DFT results

beta-PtI<sub>2</sub> (P2<sub>1</sub>/c, monoclinic)
functional: r2SCAN's bands fitted to HSE06's (with spin-orbit coupling)
band-gap energy of the bands employed, from HSE06 with spin-orbit coupling (SOC): 2.04 eV

GaSiO<sub>2</sub>N (C2/m, monoclinic), temperature: 300, bands: hse06, carriers: electrons, doping: 19
functional: r2SCAN's bands fitted to HSE06's (with spin-orbit coupling)
band-gap energy of the bands employed, from HSE06 with spin-orbit coupling (SOC): 5.07 eV

I-Cu<sub>2</sub>WSe<sub>4</sub>, temperature: 900, bands: hse06, carriers: electrons, doping: 19
functional: r2SCAN's bands fitted to HSE06's (with spin-orbit coupling)
band-gap energy of the bands employed, from HSE06 with spin-orbit coupling (SOC): 2.02 eV

NbTeI<sub>3</sub> (P2/c, monoclinic), temperature: 600, bands: hse06, carriers: electrons, doping: 19
functional: r2SCAN's bands fitted to HSE06's (with spin-orbit coupling)
band-gap energy of the bands employed, from HSE06 with spin-orbit coupling (SOC): 1.19 eV

rhombohedral GeTe, temperature: 300, bands: hse06, carriers: electrons, doping: 19
functional: r2SCAN's bands fitted to HSE06's (with spin-orbit coupling)
band-gap energy of the bands employed, from HSE06 with spin-orbit coupling (SOC): 0.61 eV

Pd3SnO8 (Pmn21)
functional: r2SCAN's bands fitted to HSE06's (with spin-orbit coupling)
band-gap energy of the bands employed, from HSE06 with spin-orbit coupling (SOC): 1.57 eV

CsSnSb (P63mc), temperature: 600, bands: hse06, carriers: holes, doping: 19
functional: r2SCAN's bands fitted to HSE06's (with spin-orbit coupling)
band-gap energy of the bands employed, from HSE06 with spin-orbit coupling (SOC): 0.47 eV

ordered Mg<sub>0.5</sub>Hg<sub>0.125</sub>Cd<sub>0.25</sub>Zn<sub>0.125</sub>Sb<sub>2</sub> (P1, triclinic)
functional: r2SCAN's bands fitted to HSE06's (with spin-orbit coupling)
band-gap energy of the bands employed, from HSE06 with spin-orbit coupling (SOC): 0.74 eV

ordered Sn<sub>0.5</sub>Ge<sub>0.5</sub>Te (Pmc2<sub>1</sub>, orthorhombic)
functional: r2SCAN's bands fitted to HSE06's (with spin-orbit coupling)
band-gap energy of the bands employed, from HSE06 with spin-orbit coupling (SOC): 0.72 eV

ordered PbSe<sub>0.5</sub>S<sub>0.5</sub> (R-3m, rhombohedral), temperature: 600, bands: hse06, carriers: holes, doping: 19
functional: r2SCAN's bands fitted to HSE06's (with spin-orbit coupling)
band-gap energy of the bands employed, from HSE06 with spin-orbit coupling (SOC): 0.24 eV

thorium antimonide (Th<sub>3</sub>Sb<sub>4</sub>) (I-43d, cubic), temperature: 600, bands: hse06, carriers: electrons, doping: 19
functional: r2SCAN's bands fitted to HSE06's (with spin-orbit coupling)
band-gap energy of the bands employed, from HSE06 with spin-orbit coupling (SOC): 0.06 eV

LiGa6Si (Imma)
functional: r2SCAN's bands fitted to HSE06's (with spin-orbit coupling)
band-gap energy of the bands employed, from HSE06 with spin-orbit coupling (SOC): 0.85 eV

LiBa<sub>6</sub>ScTe<sub>4</sub>S<sub>6</sub> (P-3, trigonal), temperature: 600, bands: hse06, carriers: electrons, doping: 19
functional: r2SCAN's bands fitted to HSE06's (with spin-orbit coupling)
band-gap energy of the bands employed, from HSE06 with spin-orbit coupling (SOC): 0.63 eV

BaSe2 (I4/mcm), temperature: 600, bands: hse06, carriers: electrons, doping: 19
functional: r2SCAN's bands fitted to HSE06's (with spin-orbit coupling)
band-gap energy of the bands employed, from HSE06 with spin-orbit coupling (SOC): 1.67 eV

ordered GeTe<sub>0.75</sub>S<sub>0.25</sub> (R-3m, rhombohedral), temperature: 600, bands: hse06, carriers: electrons, doping: 19
functional: r2SCAN's bands fitted to HSE06's (with spin-orbit coupling)
band-gap energy of the bands employed, from HSE06 with spin-orbit coupling (SOC): 0.40 eV

AgAuAs<sub>2</sub>Te<sub>2</sub> (Cc, monoclinic), temperature: 600, bands: hse06, carriers: holes, doping: 19
functional: r2SCAN's bands fitted to HSE06's (with spin-orbit coupling)
band-gap energy of the bands employed, from HSE06 with spin-orbit coupling (SOC): 0.89 eV